1. CaCu2Si2 (space group I4/mmm, tetragonal), (101) slab: DFT-r2SCAN surface energy 1.29 J/m²